Simulation summary

When a W atom occupying a Li lattice site (site 2 of 2) in hexagonal lithium peroxide (P6_3/mmc) (1-in-16 replacement) is calculated with r2SCAN, the net spin moment of the cell is 1 μB and the largest spin moment on one atom is 0.250 μB.
When the (100) facet of Sc-Hf-Ir compound ScHfIr2 (I4/mmm) (8.8 Å slab) is calculated with r²SCAN+D3(BJ) (remark: doubtful), the density of states within about 0.2 eV of the Fermi level is 0.582 states/eV per atom.
We ran r2SCAN on a Te atom occupying a Sb lattice site (site 3 of 3) in Ga3PSb2 (Pmm2) (1-in-8 replacement) (remark: doubtful) and found that its substitution energy is 0.29 eV.
We ran HSE06 on LiAuP2 (C2/m) and found that its lattice constant a is 9.250 Å, its lattice constant b is 3.253 Å, its lattice constant c is 5.752 Å and its β of the conventional cell is 116.5 °.
When the (001) surface of FeZn2 (I41/amd) (16.3 Å film) is calculated with MACE-MPA-0 (machine-learned potential), the surface energy is 1.59 J/m².
We ran HSE06 on the (11-20) facet of V2IrC (vanadium iridium carbide) (R3m) (4.2 Å slab) and found that its work function is 4.21 eV.
We ran r²SCAN+SOC on a neutral Ga vacancy (9-fold site) in YPd6Ga4 (P-6m2) (33-atom cell) and found that its density of states within about 0.4 eV of the Fermi level is 0.382 states/eV per atom.
When neutral Li on the La site in LiLa2ReO6 (lithium lanthanum rhenium oxide) (P2_1/c) (40 atoms per supercell, pure elements as reference) is calculated with HSE06 (remark: doubtful: it includes the strain energy of another functional's geometry), the formation energy is 4.30 eV.